- galena (PbS) (Fm-3m), (001) surface, 14.9 Å film: PBE ionization potential (IP) 4.30 eV [experimental value: PbS (Fm-3m): ionisation energy = 5 eV (photoemission threshold)]
- wurtzite AlSb, (10-10) surface plane, film 3.8 angstroms in thickness: PBE ionization potential (IP) 5.22 eV [experimental value: AlSb (phase not stated): ionisation energy = 5.22 eV (photothreshold)]
- HfSnS4 (C2/m), atomically thin sheet, 1L: PBE+D3(BJ) ionization potential (IP) 6.53 eV
- Ga4TeSe3 (Cm), sheet, 1 layer: LDA (remark: doubtful) ionization potential (IP) 5.83 eV
- PbSnSSe (R3m), (11-20) surface plane, film 12.8 angstroms in thickness: LDA ionization potential (IP) 4.69 eV
- half-Heusler ZrPdSn, (110) surface plane, film 4.5 angstroms in thickness: PBEsol ionization potential (IP) 4.06 eV
- ZrTiO4 (Pmc21), (110) surface plane, film 7.1 angstroms in thickness: PBEsol ionization potential (IP) 7.52 eV
- GeSiO4 (Pmn21), (100) surface plane, film 7.0 angstroms in thickness: PBE0@PBE ionization potential (IP) 8.73 eV
- SnGeSiN4 (P21/m), (010) surface, 6.2 Å film: PBE ionization potential (IP) 5.69 eV
- argutite (GeO2), (101) surface plane, film 4.8 angstroms in thickness: TPSS ionization potential (IP) 8.20 eV
- CuPt-type GaInAs2, (11-20) surface plane, film 6.2 angstroms in thickness: LDA ionization potential (IP) 5.21 eV
- AlN (F-43m), (110) surface, 10.8 Å film: PBE ionization potential (IP) 5.61 eV [experimental value: AlN (P63mc): ionisation energy = 9.5 eV (air-exposed epitaxial film, unchanged after sputter and anneal, synchrotron ARUPS)]
- Cd6Te5Se (P31m), (10-10) surface plane, film 20.8 angstroms in thickness: PBE ionization potential (IP) 5.31 eV
- HfTiO4 (P21212), (010) surface, 10.1 Å film: r2SCAN ionization potential (IP) 7.03 eV
- cotunnite-type BaCl2, (001) surface plane, film 9.4 angstroms in thickness: LAK ionization potential (IP) 7.29 eV
- SnSiO4 (Pmn21), (100) surface, 4.5 Å film: PBE ionization potential (IP) 6.89 eV